the gas-phase reaction HfCpCl3 + SiH(OSiH3)3 → HfHCpCl2 + SiCl(OSiH3)3, second reactant: a molecular model of a hydride; surface modeled: silica; CCSD(T)//ωB97X-D3(BJ) (remark: not checked against measurements); reaction enthalpy at 298 K 87.7 kJ/mol
native oxide of tungsten, modeled as amorphous WO3 with 4.1 OH per nm², reaction O-H* + Ru(cymene)(chd) → O-Ru(chd)(cymene·H)* (Ru(cymene)(chd) = (1,3-cyclohexadiene)(p-cymene)ruthenium), 1.46 nm² cell; rev-vdW-DF2//r2SCAN+rVV10 (remark: r2SCAN+rVV10 missed its lab check on barriers; a lower path may exist; an electron probably moves on adsorption; one patch of a glass that a learned potential made; the adsorbed molecule is an ion); activation barrier (from the adsorbed state) 1.85 eV
OH-terminated amorphous SiO2 (4.1 OH nm⁻²), tetrakis(ethylmethylamido)hafnium adsorbed on a full inhibitor layer of butylphosphonic acid (bound by BuPO3H2 + OH* → PC4H10O3* + H2O; 3.4 per nm²), 1.45 nm² cell, gas at 10 Pa; transition-state theory on rev-vdW-DF2//r2SCAN+rVV10 (remark: not checked against measurements; one patch of a glass that a learned potential made; the slab has a lower form; with estimated vibrations); log10 of the equilibrium fractional coverage by the intact molecule, ignoring reactions (250 °C) -8.8
reaction of the SiO2 model cluster Si(OSiH3)3-OH with HF2⁻ and NH4⁺ in water that breaks the Si–O bond, 3 further explicit waters, etchant at 1 mol/L, its parts already together, associative path; ωB97M-V/C-PCM//B3LYP-D4 (remark: this method missed its lab check); Gibbs energy of the product complex relative to the separated reactants (25 °C) 3.0 kJ/mol
N(CH3)3 adsorbate on Co(0001); detailed balance with unit sticking on optB88-vdW//rev-vdW-DF2 (remark: the same calculation in rev-vdW-DF2 missed its lab check on binding energies); log10 of the desorption rate constant in s⁻¹ (200 °C) 6.0; log10 of the desorption rate constant in s⁻¹ (300 °C) 7.8; log10 of the desorption rate constant in s⁻¹ (400 °C) 9.1
the gas-phase dissociation SbH2⁻ → SbH + H⁻; ωB97M-V//ωB97X-D3(BJ) (remark: not checked against measurements); dissociation energy at 0 K 3.18 eV
gaseous Al(CH3CH(CH2)CH3)2(MeCp), 10 Pa in 100 Pa of N2; unimolecular rate theory on PBE0-D3(BJ) (remark: the same calculation in ωB97M-V missed its lab check on main-group rates); log10 of the total one-step unimolecular decomposition rate in s⁻¹ (100 °C) -6.0; log10 of the total one-step unimolecular decomposition rate in s⁻¹ (200 °C) -2.0; log10 of the total one-step unimolecular decomposition rate in s⁻¹ (300 °C) 0.7; log10 of the total one-step unimolecular decomposition rate in s⁻¹ (400 °C) 2.5; temperature at which the total one-step unimolecular decomposition rate reaches 0.01 s⁻¹ 200 °C
amorphous multicomponent oxide with In, Ga and Zn cations in a mole ratio of 1:2:1, O atom (neighbours Ga at 1.83 Å (which has 4 O), Ga at 1.91 Å (4 O), Zn at 2.02 Å (4 O); 2.09 Å from the defect) at an O vacancy holding one H (charge +1; as H on metal; the missing O was bonded to 1 In, 2 Ga and 1 Zn; nearest metals Ga at 1.8 Å, Ga at 2.1 Å, In at 2.2 Å, Zn at 2.4 Å and Zn at 3.6 Å); LAK on r2SCAN geometries (remark: such values missed their lab check; a learned potential made the glass); quadrupole coupling C_Q of ¹⁷O 5.59 MHz; field-gradient asymmetry η 0.55